Computed values

Ag1 Br6 In1 Rb2 in No. 225, lattice fixed to that of Cs2AgInBr6
functional: PET-OMAD-S (machine-learned potential)
longitudinal speed of sound in a polycrystal: 2.815 km/s
transverse speed of sound in a polycrystal: 1.361 km/s
elastic Debye temperature: 142.7 K

Ti2CS in P63/mmc
functional: r2SCAN meta-GGA
remark: doubtful
density of states within about 0.2 eV of the Fermi level: 0.268 states/eV per atom

Co1 Mn1 Ni1 Pt1 in No. 25
functional: DFT (PBEsol)
volume: 12 Å³/atom

anatase hafnium oxide in No. 141, +1% (001) biaxial strain
functional: DFT-LDA
remark: doubtful
hole mass (harmonic mean over directions): 1.639 m_e

B4 N3 Sb1 in No. 156
functional: DFT (PBEsol)
volume: 9 Å³/atom

Ca1 Hf2 O6 Sr1 in No. 225
functional: HSE06@PBE
calculated band gap: 5.6 eV

Hf1 O6 Si2 in No. 21, +1% strain applied along the [010] axis
functional: DFT (PBE)
electron effective mass: 0.59 m_e

C1 Co1 Fe2 Mo3 in No. 227
functional: DFT (PBE)
volume: 12 Å³/atom